Nb2TaHfN4 (11-20) surface (P3m1, trigonal), 7.5 Å thick layer / DFT-r2SCAN / density of states within about 0.2 eV of the Fermi level: 0.535 states/eV per atom